B1 MgO, Fe$_\text{Mg}$ center, +1 charge state, total spin 5/2, nearly octahedral (O$_h$) symmetry by HSE06 → sum of Fe atomic spin populations 4.27 electrons, sum of Mg atomic spin populations 0.02 electrons, sum of O atomic spin populations 0.71 electrons
beta-Ga$_2$O$_3$, (Fe$_\text{Ga}$ + Zn$_\text{Ga}$) complex, charge 0, spin 2, on the Ga site with 4 O at a mean 1.84 Å and the Ga site with 6 O at a mean 2.00 Å, about C1 symmetry by r2SCAN on HSE06 geometries → sum of Fe atomic spin populations 3.40 electrons, sum of Ga atomic spin populations 0.04 electrons, sum of O atomic spin populations 0.56 electrons, sum of Zn atomic spin populations 0.01 electrons